Calculated properties

Within DFT-PBE, Hg2MgSeTe2 [I-4m2] is found to have a D_calc of 6.180 g/cm³, an average nearest-neighbor distance of 2.777 Å, a unit-cell edge length a of 4.602 Å, a c lattice constant of 19.27 Å and a mean distance d_avg of the 4 nearest atoms from the Mg site of 2.809 Å.
Li2AgVO4 [P-6m2] was studied in DFT-PBEsol, where its D_calc equals 4.106 g/cm³, its average nearest-neighbor distance equals 1.907 Å, its unit-cell edge length a equals 3.428 Å, its c lattice constant equals 9.407 Å and its mean distance d_avg of the 5 nearest atoms from the V site equals 1.893 Å.
Within DFT-r2SCAN, TiGeSi2O8 [P3m1] is found to have a D_calc of 2.161 g/cm³, an average nearest-neighbor distance of 1.661 Å, a unit-cell edge length a of 5.418 Å, a c lattice constant of 9.208 Å and a mean distance d_avg of the 4 nearest atoms from the Ti site of 1.775 Å.
Co2Si [P63/mmc] was studied in DFT-PBE, where its D_calc equals 7.576 g/cm³, its average nearest-neighbor distance equals 2.311 Å, its unit-cell edge length a equals 3.887 Å, its c lattice constant equals 4.890 Å and its mean radius of the first coordination shell around the cobalt site equals 2.488 Å. In experiments on Co2Si (Pnma), the density is 7.28 g/cm³ (273 K).
Within DFT-PBEsol, stishovite-type BeF2 is found to have a D_calc of 3.462 g/cm³, an average nearest-neighbor distance of 1.712 Å, a unit-cell edge length a of 4.201 Å, a c lattice constant of 2.556 Å and a shortest interatomic distance involving Be of 1.712 Å. Measurements on BeF2 (amorphous) find a density of 1.986 g/cm³ (298 K).
Within DFT-PBEsol, BaPtGe [P-6m2] is found to have a D_calc of 8.740 g/cm³, an average nearest-neighbor distance of 2.806 Å, a unit-cell edge length a of 4.298 Å, a c lattice constant of 4.810 Å and a mean distance d_avg of the 3 nearest atoms from the Ge site of 2.481 Å.
InB2AsBi2 [Cm] was studied in DFT-r2SCAN, where its D_calc equals 7.763 g/cm³, its average nearest-neighbor distance equals 2.290 Å, its unit-cell edge length a equals 13.79 Å, its unit-cell parameter b equals 3.600 Å, its c lattice constant equals 5.904 Å and its β angle of the conventional unit cell equals 113.3 deg.
spinel LiTi2O4 (-0.75% biaxial strain in the (001) plane) was studied in DFT-PBEsol, where its D_calc equals 3.820 g/cm³, its average nearest-neighbor distance equals 1.981 Å, its minimum first-shell coordination distance d_min of Li equals 1.978 Å, its maximum distance from Li to its first-shell neighbors equals 1.978 Å and its out-of-plane strain ε_⊥ for the (001) orientation equals 0.761 %.